HfO₂(-111) (monoclinic, fluorinated, F coverage 18.3 nm⁻²), surface F atom (bonded to Hf; 0.5 Å below the adsorbate-free surface's top heavy atom) beside intact adsorbed Mo(CO)6, θ = 0.76 nm⁻² | r2SCAN ΔSCF on r2SCAN+rVV10 geometries (remark: its lab check passed, but had no case like this; the surface is metastable, as it has a lower form; a bond of the surface opens) | F 1s binding energy (referenced to the vacuum level of the adsorbate-free surface, calibrated to one measured line): 691.09 eV
(2×2)-O_hcp/Ru(0001) at θ_O = 0.25, F atom (bonded to C; one of 3 alike) of intact adsorbed CF3COOH, θ = 0.99 nm⁻² | PBEsol ΔSCF on r2SCAN+rVV10 geometries (remark: its lab check passed, but had no case like this; a charge-transfer final state, so the main line may lie higher) | F 1s XPS peak position on a Fermi-referenced binding-energy scale calibrated with one measured line: 687.92 eV
amorphous Al₂O₃ with 7.2 F atoms/nm², surface F atom (bonded to Al; accepting an H bond from Cl; 0.4 Å above the adsorbate-free surface's top heavy atom) beside intact adsorbed HCl, θ = 0.90 nm⁻² | HSE06 ΔSCF on r2SCAN+rVV10 geometries (remark: its lab check passed, but had no case like this; one small patch, and a learned potential made the glass; the surface is metastable, as it has a lower form; a bond of the surface opens) | F 1s binding energy (referenced to the vacuum level of the adsorbate-free surface, calibrated to one measured line): 691.89 eV
H-terminated Si(111) (one H per top-layer Si atom), F atom (bonded to Si of the surface; one of 2 alike) of reacted ClF3 (split into ClF (with no bond to the surface) and 2 × F (on Si)), θ = 0.87 nm⁻² | PBEsol ΔSCF on r2SCAN+rVV10 geometries (remark: other products may be lower) | F 1s binding energy (referenced to the vacuum level of the adsorbate-free surface, calibrated to one measured line): 690.06 eV
a-SiO₂ functionalized with OH at 4.1 groups/nm², F atom (bonded to B; one of 2 alike) of intact adsorbed BF3, θ = 0.69 nm⁻² | PBEsol ΔSCF on r2SCAN+rVV10 geometries (remark: its lab check passed, but had no case like this; one small patch, and a learned potential made the glass; the surface is metastable, as it has a lower form; at best metastable, as a reacted form is lower) | F 1s binding energy (referenced to the vacuum level of the adsorbate-free surface, calibrated to one measured line): 692.21 eV
pristine RuAl (110) facet, F atom (in F5Mo; bonded to Mo, and to Al of the surface; F-Mo 2.20 Å, F-surface Al 1.83 Å; one of 2 alike) of reacted MoF6 (split into F5Mo (on Al and Ru) and F (on Al and Ru)), θ = 1.00 nm⁻² | PBEsol ΔSCF on r2SCAN+rVV10 geometries (remark: its lab check passed, but had no case like this; other products may be lower) | F 1s XPS peak position on a Fermi-referenced binding-energy scale calibrated with one measured line: 684.52 eV
p(2×2)-O/Ir(111) (0.25 ML, fcc hollow), F atom (bonded to Mo; one of 4 alike) of intact adsorbed MoF6, θ = 0.98 nm⁻² | PBEsol ΔSCF on r2SCAN+rVV10 geometries (remark: its lab check passed, but had no case like this; partly dissociated, with a bond stretched by over 18%; a bond of the surface opens) | F 1s XPS peak position on a Fermi-referenced binding-energy scale calibrated with one measured line: 683.05 eV
Mo(110) surface with a 1/2 ML (2×1) oxygen overlayer in threefold sites, F atom (bonded to 3 Mo of the surface) of reacted SiF4 (split into F3Si (on O) and F (on Mo)), θ = 0.89 nm⁻² | PBEsol ΔSCF on r2SCAN+rVV10 geometries (remark: its lab check passed, but had no case like this; other products may be lower) | F 1s XPS peak position on a Fermi-referenced binding-energy scale calibrated with one measured line: 684.43 eV
pristine NiAl (110) facet, F atom (bonded to 2 Al of the surface) of reacted CF2 (split into CF (on Al and Ni) and F (on Al)), θ = 1.08 nm⁻² | RPBE ΔSCF on r2SCAN+rVV10 geometries (remark: its lab check passed, but had no case like this; other products may be lower) | F 1s XPS peak position on a Fermi-referenced binding-energy scale calibrated with one measured line: 684.77 eV